DFT results

Calculations on PaScI<sub>6</sub> (space group C2/m) with r2SCAN+rVV10 yield a m<sub>e</sub>* of 1.50 m_0.